Computed values

## O_i in amorphous InGaZnO₄ generated with a cooling rate of 3 K/ps, at a site where it rests at charge 0 as a peroxide ion, with O bonded to Ga at 1.89 Å, In at 2.19 Å, and O bonded to Zn at 1.96 Å, In at 2.25 Å, Ga at 2.33 Å
HSE06 (relaxed in HSE06) results
remark: a learned potential made the glass; not checked against measurements, and a related check on crystals missed; one site in one model
(0/-) thermodynamic transition level below the conduction band edge: 0.85 eV
(-/2-) thermodynamic transition level below the conduction band edge: 1.57 eV
(0/2-) thermodynamic transition level above the valence band edge: 1.47 eV
(0/-) thermodynamic transition level above the valence band edge: 1.83 eV
(-/2-) thermodynamic transition level above the valence band edge: 1.11 eV